First-principles data

Ti6Pt7Al16 (Fm-3m) by rVV10 → D(E) averaged from about 0.4 eV below to about 0.4 eV above E_F 0.342 states/eV per atom
ZrMnPt₂ (I4̄m2), (100) surface plane, 7.8 Å film by HSE06 → vacuum work function 4.2 eV